DFT results

PtSi (platinum monosilicide) (No. 62), freestanding 0.44-nm-diameter nanowire oriented along the [001] direction, 6 atoms per unit cell, composition Pt3Si3 / RPBE on rescaled r2SCAN geometries (remark: this method missed its lab check on elements' work functions; partly reconstructed from the ideal cut; counted from a Fermi level inside its gap) / WF: 4.41 eV